| Formula | Symmetry | Theory | Remark | Enthalpy of mixing ΔH_mix from the I4/mmm end members NbPd₂ and TiPd₂ [meV/atom] |
|---|---|---|---|---|
| TiNbPd₄ | Cmmm | LDA | doubtful: it includes the strain energy of another functional's geometry | -11.51 |